Valence-band holes in strontium hexaaluminate (SrAl12O19) was studied in HSE06 + SOC, where its max. power factor/τ (T = 300 K) equals 4.5 ×10¹⁰ W/(m K² s), its max. power factor/τ (T = 600 K) equals 6.2 ×10¹⁰ W/(m K² s) and its max. power factor/τ (T = 900 K) equals 6.9 ×10¹⁰ W/(m K² s).
Within r²SCAN + SOC, holes in Sc(H2PO4)3 (space group R3c) (remark: The holes are so heavy that they may hop rather than move in bands, which the calculation assumes) is found to have a max. power factor/τ (T = 300 K) of 5.5 ×10¹⁰ W/(m K² s), a max. power factor/τ (T = 600 K) of 6.2 ×10¹⁰ W/(m K² s) and a max. power factor/τ (T = 900 K) of 6.0 ×10¹⁰ W/(m K² s).
Valence-band holes in TiAgLaO4 (space group #129) was studied in HSE06 + SOC, where its max. power factor/τ (T = 300 K) equals 23 ×10¹⁰ W/(m K² s), its max. power factor/τ (T = 600 K) equals 44 ×10¹⁰ W/(m K² s) and its max. power factor/τ (T = 900 K) equals 52 ×10¹⁰ W/(m K² s).
Negative charge carriers (e⁻) in Cd5Te4Se (space group #156) was studied in HSE06 + SOC, where its max. power factor/τ (T = 300 K) equals 1.2 ×10¹⁰ W/(m K² s), its max. power factor/τ (T = 600 K) equals 2.5 ×10¹⁰ W/(m K² s) and its max. power factor/τ (T = 900 K) equals 3.8 ×10¹⁰ W/(m K² s).
Within HSE06 + SOC, valence-band holes in NaSbP2S6 (space group #4) is found to have a max. power factor/τ (T = 300 K) of 8.7 ×10¹⁰ W/(m K² s), a max. power factor/τ (T = 600 K) of 15 ×10¹⁰ W/(m K² s) and a max. power factor/τ (T = 900 K) of 18 ×10¹⁰ W/(m K² s).
Negative charge carriers (e⁻) in MgCa2Sb2 (space group #36) was studied in HSE06 + SOC, where its largest ratio of power factor to scattering time at 900 K with a thermopower of at least 100 μV/K in magnitude equals 19 ×10¹⁰ W/(m K² s).
Valence-band holes in CuKO (space group #139) was studied in HSE06 + SOC, where its max. power factor/τ (T = 300 K) equals 9.5 ×10¹⁰ W/(m K² s), its max. power factor/τ (T = 600 K) equals 17 ×10¹⁰ W/(m K² s) and its max. power factor/τ (T = 900 K) equals 19 ×10¹⁰ W/(m K² s).
Negative charge carriers (e⁻) in Zn4MgTe5 (space group #156) was studied in r²SCAN + SOC, where its max. power factor/τ (T = 300 K) equals 5.9 ×10¹⁰ W/(m K² s), its max. power factor/τ (T = 600 K) equals 29 ×10¹⁰ W/(m K² s) and its max. power factor/τ (T = 900 K) equals 66 ×10¹⁰ W/(m K² s).
Negative charge carriers (e⁻) in Sn4GeTe4Se (space group #160) was studied in r²SCAN + SOC (remark: The undoped crystal's own electrons and holes change the coefficient by 10 μV/K or more up to 10¹⁸ per cm³ at 300 K, up to 10¹⁹ at 600 K and up to 10²⁰ at 900 K, and the second set's often at heavier doping and lower temperature too. Those values hang on the gap, and on giving electrons and holes the same relaxation time. r2SCAN usually makes a gap too narrow. HSE06 gives these bands a gap of 0.17 eV), where its max. power factor/τ (T = 300 K) equals 17 ×10¹⁰ W/(m K² s), its max. power factor/τ (T = 600 K) equals 64 ×10¹⁰ W/(m K² s) and its max. power factor/τ (T = 900 K) equals 130 ×10¹⁰ W/(m K² s).
Within r²SCAN + SOC, negative charge carriers (e⁻) in Sb4O5Br2 (space group #14) is found to have a largest ratio of power factor to scattering time at 600 K with a thermopower of at least 100 μV/K in magnitude of 19 ×10¹⁰ W/(m K² s).
Within HSE06 + SOC, valence-band holes in NaCl-type lutetium nitride is found to have a largest ratio of power factor to scattering time at 300 K with a thermopower of at least 100 μV/K in magnitude of 6.1 ×10¹⁰ W/(m K² s) and a largest ratio of power factor to scattering time at 600 K with a thermopower of at least 100 μV/K in magnitude of 26 ×10¹⁰ W/(m K² s).
Within r²SCAN + SOC, holes in D024 HfPt3 (space group P63/mmc) (remark: The undoped crystal's own electrons and holes change the coefficient by 10 μV/K or more up to 10²⁰ per cm³ at 300 K, up to 10²¹ at 600 K and up to 10²¹ at 900 K, and the second set's often at heavier doping and lower temperature too. Those values, of which some even have their sign reversed, hang on the overlap, and on giving electrons and holes the same relaxation time) is found to have a max. power factor/τ (T = 300 K) of 1.6 ×10¹⁰ W/(m K² s).
Valence-band holes in PdLaSb (space group #194) was studied in r²SCAN + SOC (remark: The undoped crystal's own electrons and holes change the coefficient by 10 μV/K or more up to 10²⁰ per cm³ at 300 K, up to 10²⁰ at 600 K and up to 10²⁰ at 900 K, and the second set's often at heavier doping and lower temperature too. Those values, of which some even have their sign reversed, hang on the overlap, and on giving electrons and holes the same relaxation time), where its max. power factor/τ (T = 900 K) equals 11 ×10¹⁰ W/(m K² s).
Negative charge carriers (e⁻) in 2H beta-gallium selenide was studied in HSE06 + SOC, where its max. power factor/τ (T = 300 K) equals 24 ×10¹⁰ W/(m K² s).
Valence-band holes in zinc sulfide (ZnS) (space group #156) was studied in r²SCAN + SOC, where its max. power factor/τ (T = 600 K) equals 25 ×10¹⁰ W/(m K² s) and its max. power factor/τ (T = 900 K) equals 44 ×10¹⁰ W/(m K² s).
Within HSE06 + SOC, valence-band holes in gamma-orthorhombic boron is found to have a max. power factor/τ (T = 300 K) of 17 ×10¹⁰ W/(m K² s), a max. power factor/τ (T = 600 K) of 51 ×10¹⁰ W/(m K² s) and a max. power factor/τ (T = 900 K) of 89 ×10¹⁰ W/(m K² s).
Valence-band holes in sodium trichloride (NaCl3) (space group #62) was studied in HSE06 + SOC (remark: The holes are so heavy that they may hop rather than move in bands, which the calculation assumes), where its max. power factor/τ (T = 300 K) equals 11 ×10¹⁰ W/(m K² s), its max. power factor/τ (T = 600 K) equals 16 ×10¹⁰ W/(m K² s) and its max. power factor/τ (T = 900 K) equals 18 ×10¹⁰ W/(m K² s).
Within HSE06 + SOC, valence-band holes in SnBa2 (space group #62) is found to have a max. power factor/τ (T = 300 K) of 4.6 ×10¹⁰ W/(m K² s), a max. power factor/τ (T = 600 K) of 12 ×10¹⁰ W/(m K² s) and a max. power factor/τ (T = 900 K) of 18 ×10¹⁰ W/(m K² s).
Valence-band holes in calcium metatantalate (CaTa2O6) (space group #62) was studied in r²SCAN + SOC (remark: The holes are so heavy that they may hop rather than move in bands, which the calculation assumes), where its max. power factor/τ (T = 300 K) equals 11 ×10¹⁰ W/(m K² s).
Negative charge carriers (e⁻) in Rh5TiSc2B2 (space group #127) was studied in r²SCAN + SOC (remark: The undoped crystal's own electrons and holes change the coefficient by 10 μV/K or more up to 10²¹ per cm³ at 300 K, up to 10²¹ at 600 K and up to 10²¹ at 900 K, and the second set's often at heavier doping and lower temperature too. Those values hang on the overlap, and on giving electrons and holes the same relaxation time. r2SCAN can close a real gap), where its max. power factor/τ (T = 900 K) equals 3.7 ×10¹⁰ W/(m K² s).
Valence-band holes in SrBaGe (space group #62) was studied in HSE06 + SOC, where its max. power factor/τ (T = 900 K) equals 17 ×10¹⁰ W/(m K² s).
Valence-band holes in CsTh2P3O12 (space group #15) was studied in r²SCAN + SOC, where its max. power factor/τ (T = 300 K) equals 6.6 ×10¹⁰ W/(m K² s), its max. power factor/τ (T = 600 K) equals 9.1 ×10¹⁰ W/(m K² s) and its max. power factor/τ (T = 900 K) equals 9.7 ×10¹⁰ W/(m K² s).
Within HSE06 + SOC, valence-band holes in Ruddlesden-Popper barium orthoplumbate (space group #139) is found to have a max. power factor/τ (T = 300 K) of 46 ×10¹⁰ W/(m K² s), a max. power factor/τ (T = 600 K) of 66 ×10¹⁰ W/(m K² s) and a max. power factor/τ (T = 900 K) of 73 ×10¹⁰ W/(m K² s).
Valence-band holes in W3Te2Se4 (space group #187) was studied in r²SCAN + SOC (remark: The undoped crystal's own electrons and holes change the coefficient by 10 μV/K or more up to 10¹⁸ per cm³ at 600 K and up to 10¹⁹ at 900 K, and the second set's often at heavier doping and lower temperature too. Those values, of which some even have their sign reversed, hang on the gap, and on giving electrons and holes the same relaxation time. r2SCAN usually makes a gap too narrow. HSE06 gives these bands a gap of 0.77 eV), where its max. power factor/τ (T = 300 K) equals 2.5 ×10¹⁰ W/(m K² s), its max. power factor/τ (T = 600 K) equals 9.4 ×10¹⁰ W/(m K² s) and its max. power factor/τ (T = 900 K) equals 18 ×10¹⁰ W/(m K² s).